r2SCAN+rVV10 gives an unsupported (110) nanosheet comprising 8 cationic layers of orthorhombic Pca21-HfO2 (polarization along c, HCl adsorbed on both sides, 3 per side per 36 Å² surface cell) (remark: not checked against measurements; some molecules are loosely bound and turn easily; sensitive to the arrangement of H) a (d_1,2 − d_bulk)/d_bulk for cation planes numbered from the face with higher E_vac of 6.7 %, a (d_2,3 − d_bulk)/d_bulk for cation planes numbered from the face with higher E_vac of -2.9 %, a (d_3,4 − d_bulk)/d_bulk for cation planes numbered from the face with higher E_vac of 3.0 %, a (d_4,5 − d_bulk)/d_bulk for cation planes numbered from the face with higher E_vac of -1.2 %, a (d_5,6 − d_bulk)/d_bulk for cation planes numbered from the face with higher E_vac of 2.0 % and a (d_6,7 − d_bulk)/d_bulk for cation planes numbered from the face with higher E_vac of -1.6 %.
r2SCAN+rVV10 gives an isolated ZrO2(111) slab of 2 cation planes built from the cubic P-43m phase (pristine surface) (remark: this method missed its lab check; the film left that phase as it relaxed, and what it became depends on the search) a Δd_1,2/d_bulk (cation layers counted from the surface, average of both surfaces) of -3.2 %.